Simulation summary

Q: What does LAK on r²SCAN geometries give for a Zn atom (bonded to 4 O; 3.75 Å from the defect) at interstitial H (charge -1; as a hydroxyl; nearest metals Zn at 2.3 Å, Zn at 2.5 Å, Zn at 2.5 Å, Zn at 2.5 Å and In at 2.8 Å) in amorphous In-Zn oxide (In:Zn = 1:5) (remark: such values missed their lab check; a learned potential made the glass; it may ionize in a larger cell; metals trap two of the electrons, and in HSE06 such forms are almost never as stable as charge +1; includes a lasting rearrangement of the glass)?
A: The electric quadrupole interaction constant C_Q(⁶⁷Zn) is -12.4 MHz.